Q: What does r2SCAN give for Co3Sn2 (space group R-3m) (remark: the magnetic order is undecided)?
A: The max. atomic moment is 1.61 μB, the μ0M is 0.68 T, the magnitude of the spin polarisation of the Fermi-level density of states is 25 % and the lowest energy among non-FM spin configurations, referenced to FM is 2 meV per magnetic atom.

Task: estimate the HSE06+TS (on r2SCAN+D4's structures) result for TaPtTe5 (space group Cmcm, no. 63) (scheme: MBD-FI, parts: layers).
Answer: exfoliation energy from HSE06 with the Tkatchenko–Scheffler correction 22.96 meV/Å^2

Task: estimate the r2SCAN result for Ag16TiGe7O24(3 1 1) surface (space group P1, no. 1).
Answer: surface energy γ 0.6 J/m2

Task: estimate the r2SCAN result for TaNb5C4 (space group C2/m).
Answer: net magnetization 0.0 μB per atom

Q: What does r2SCAN give for a neutral oxygen-site vacancy (V_O) in Ba2NiOsO6 (space group P-3m1, no. 164) (O-rich conditions)?
A: The E_f is 3.0 eV.

Task: estimate the the RPA on parting layers (on PBEsol's orbitals, with r2SCAN+rVV10's spacing and relaxation) result for LaBiOSe2 (space group P4/nmm, no. 129).
Answer: RPA exfoliation energy 34.8 meV/Å^2

Q: What does r2SCAN give for K4CdAs2 (space group R-3m, no. 166)?
A: The shallow-donor binding energy in the hydrogenic effective-mass approximation is 71.8 meV, the donor Bohr radius is 13.4 Å and the static dielectric constant for point-charge screening is 7.7.

Q: What does r2SCAN give for Sr3Nb2O8(11-20) surface (space group R-3m, no. 166)?
A: The surface energy γ is 0.7 J/m2.

Task: estimate the r2SCAN result for MgAuF5 (space group P-1, no. 2).
Answer: theoretical Eg 2.8 eV

Task: estimate the r2SCAN result for Zr6ZnTe2 (space group P-62m, no. 189).
Answer: net magnetization 0.0 μB per atom

Task: estimate the r2SCAN result for TiWTc2(3 1 1) surface (space group Fm-3m, no. 225).
Answer: surface energy γ 3.5 J/m2

Task: estimate the r2SCAN result for LiCu2O2(0 0 1) surface (space group Pnma, no. 62).
Answer: surface energy γ 0.4 J/m2